Simulation summary

Pt3Bi2S2 (I213) by TPSS → DOS near EF (about ±0.4 eV) 0.239 states/eV per atom
GaBP2 (P3m1, #156), (11-20) face, 7.0 Å film by PBEsol → calculated min. direct gap 1.125 eV
PdPtGe (Cm, #8), substitutional Pb on the Ge site (PbGe) (next to 4 Pd and 5 Pt), 1 in 9 by optB88-vdW → ΔE_sub 1.84 eV
MoGeSi (I4mm, #107), neutral vacancy on the Mo sublattice (VMo), 27-atom cell, from the pure elements by PBE → formation energy 2.89 eV